Simulation summary

compound & symmetry & case & method & remark & result & measured \\
\hline
germanium monosulfide & Fm$\bar{3}$m & in the GeSe lattice & PBE+SOC & - & calculated energy gap 0.31 eV & unstrained GeS (Pnma): band gap = 1.65 eV \\
ordered Si$_{0.5}$Ge$_{2.5}$N$_{4}$ & Pm & [001] axis strained uniaxially by -0.75% & PBE+D3 & - & calculated lowest direct band-gap energy E$_{dir}$ 2.564 eV & - \\
GaB$_{12}$C$_{2}$ & R$\bar{3}$m & - & GGA-PBEsol & - & V/N 7.8 Å3/atom & - \\
OsNbNa$_{2}$O$_{6}$ & R$\bar{3}$ & - & MACE-MPA-0 (machine-learned potential) & - & formation energy per atom -1.98 eV per atom & - \\
TiSO$_{5}$ & Pnma & shear strain of +3% between the [100] and [001] directions & r2SCAN+D3(BJ) & doubtful & orientationally averaged effective hole mass (harmonic average) 1.620 mₑ & - \\
ScVMo2 & P2/m & - & GGA-PBE & - & V/N 16.3 Å3/atom & - \\
SnGeBi$_{4}$Se$_{8}$ & - & atomically thin sheet, biaxial strain ε$_{∥}$ = +1.2% & r2SCAN meta-GGA & - & strain-induced change in total energy 1.783 meV atom⁻¹; mean in-plane stress (σ$_{xx}$ + σ$_{yy}$)/2 (negative in compression) 1.117 N/m & - \\
manganese chloride & - & atomically thin sheet, in the CoCl$_{2}$ lattice & HSE06 hybrid DFT & - & maximum local spin moment 4.527 Bohr magnetons & - \\
ordered W$_{0.5}$Mo$_{0.5}$Se$_{3}$ & P4/mmm & - & PET-OMAD-S (machine-learned potential) & - & second-order elastic constant C$_{44}$ 10.43 GPa; Poisson's ratio (Voigt–Reuss–Hill average) 0.359 & - \\
B2NP & P3m1 & - & r2SCAN meta-GGA & - & orientationally averaged effective hole mass (harmonic average) 0.309 mₑ & - \\
Fe3Ni2 & P4/mmm & +1.5% biaxial strain in the (100) plane, other dimensions held & EAM (force field) & - & strain-induced change in total energy 4.891 meV atom⁻¹; avg. in-plane stress (+ = tension) 4.407 GPa & - \\
CrB-type calcium monosilicide & - & P = 2 GPa & GGA-PBEsol & - & longest Si bond length in the first coordination shell 2.413 Å; change in cell volume -3.256 % & - \\
ordered GeSe$_{0.4}$Te$_{0.6}$ & R$\bar{3}$m & - & r2SCAN meta-GGA & - & formation energy per atom -0.05 eV per atom & - \\
Co2Ni2SiGe3 & Pm & +0.8% biaxial strain in the (001) plane & GGA-PBEsol & - & V/N 12.7 Å3/atom & - \\
ScGeSbTe4 & R3m & - & r2SCAN+rVV10 & - & formation energy per atom -0.55 eV per atom & - \\
ordered CdSe$_{0.375}$Te$_{0.625}$ & Pm & [010] axis strained uniaxially by -1.2% & HSE03 & - & calculated energy gap 0.90 eV & - \\